First-principles data

| Crystal | Symmetry | Case | Method | Remark | Result |
|---|---|---|---|---|---|
| α-Ge | - | F in an interstitial position next to Al on a lattice site (F_i–Al_Ge), expt. lattice, Q = -2 | r2SCAN meta-GGA | such values missed their lab check; one k-point can split like atoms by about 0.3 eV | initial-state Ge 2p binding-energy shift from the perfect crystal (mean over 3 atoms 2.5 Å from the defect's centre) -1.13 eV; initial-state Ge 2p binding-energy shift from the perfect crystal (mean over 3 atoms 3.1 Å from the defect's centre) -0.50 eV; initial-state Ge 2p binding-energy shift from the perfect crystal (one atom 3.5 Å from the defect's centre) -0.89 eV; initial-state Ge 2p binding-energy shift from the perfect crystal (mean over 3 atoms 3.6 Å from the defect's centre) -0.41 eV; initial-state Ge 2p binding-energy shift from the perfect crystal (mean over 5 atoms 4.3 Å from the defect's centre) -0.47 eV |
| zinc-blende Si0.5Ge0.5 | No. 216 | B substituting for Si (B_Si), chemically ordered alloy, defect charge -1 | r2SCAN meta-GGA | such values missed their lab check; metastable, as the same atoms form a lower defect; one k-point can split like atoms by about 0.3 eV | initial-state Ge 2p binding-energy shift from the perfect crystal (mean over 4 atoms 2.1 Å from the defect's centre) -0.34 eV |